F_O in amorphous In-Ga-Zn-O (In:Ga:Zn = 2:1:2), mean over sites, Fermi level at the conduction band minimum, against ½F2 and ½O2 by HSE06 (relaxed in HSE06) (remark: a learned potential made the glass; not checked against measurements; some sites trap no further electrons; some of its traps are shallow in r2SCAN, and may ionise in a larger cell) → energy of formation for charge state -1 0.78 eV
SiCl$_{3}$(ads) on (Co,Si)-terminated CoSi(100) with O preadsorbed at 7.7 nm⁻², 1.17 nm² cell by rev-vdW-DF2 (remark: this method missed its lab check on clean surfaces; the surface itself rearranges; the layer rearranges into a lower form than its reference; the layer has a lower arrangement that the search missed) → ΔE$_{form}$ with HCl, SiH$_{4}$ and H$_{2}$ gases as the energy reference -4.05 eV, ΔE$_{ads}$ relative to the clean surface (positive = weaker adsorption) -0.20 eV